At the TPSS level, Sn2Mg3O5 (space group I4/mmm) shows a computed minimum direct band gap of 1.323 eV.